Computed values

CrLaP2O8 in P-3 by hybrid DFT (HSE06) => calculated maximum gap around the Fermi energy 5.323 eV, calculated HOMO-LUMO gap 5.323 eV, highest spin magnetic moment among all atomic sites 2.585 Bohr magnetons
Sn2S3Se in Cm by hybrid DFT (HSE06) => calculated maximum gap around the Fermi energy 1.863 eV, calculated HOMO-LUMO gap 1.863 eV
Cu5Pt4 in I4/mmm, (100)-oriented surface, thickness t = 11.8 Å by DFT (PBEsol) => work function 4.88 eV
ZnSeF in C2, (100)-oriented surface, thickness t = 10.2 Å by hybrid DFT (HSE06) => calculated direct band gap 2.263 eV